Crystal	Space group	Functional	Remark	Magnetic moment [μB per atom]
NiSb2O6	P42/mnm	r2SCAN+U	-	0.0
Tl$_{3}$TaS$_{4}$	I$\bar{4}$3m	PBE	-	0.0
Ti$_{2}$CuSi	Cmcm	r2SCAN	-	0.0
NaCu2P	Cmcm	r2SCAN	-	0.0
MgSiPoTe$_{4}$	I$\bar{4}$	r2SCAN+rVV10	-	0.0
europium(II) phosphate (Eu$_{3}$(PO$_{4}$)$_{2}$)	P$\bar{3}$	r2SCAN+rVV10	the magnetic order is undecided	1.6
Sr$_{2}$ScUO$_{6}$	Fm$\bar{3}$m	r2SCAN+U	the magnetic order is undecided	0.0
Y$_{6}$Pd$_{2}$Al	Immm	PBE	-	0.0
EuCuScS3	Cmcm	r2SCAN+rVV10	the magnetic order is undecided	0.0
ordered Rb$_{0.5}$Li$_{0.5}$MnBi	P4/nmm	r2SCAN+rVV10	-	0.0
Fe$_{3}$AlO$_{6}$	P$\bar{3}$1c	r2SCAN+U	-	0.5
Mn2PdPt	I4/mmm	PBE	-	0.0